Calculated properties

InP (F-43m) with Y on 3.12% of the In sites (6.1×10²⁰ cm⁻³) (periodic array of neutral dopants, at the undoped r2SCAN+rVV10 lattice, no spin-orbit coupling) was studied in TASK on r²SCAN geometries (remark: not checked against measurements), where its average energy of the resonant Y d level in the conduction band (VBM = 0) equals 3.01 eV, its offset from the valence band maximum to the low-energy edge of the yttrium d resonance in the conduction band equals 2.89 eV, its upper edge of the Y d level in the conduction band relative to the VBM equals 3.18 eV, its fractional occupation of the Y d level in the conduction band equals 0.0 % and its fraction of the conduction-band Y d level localized on Y equals 32 %.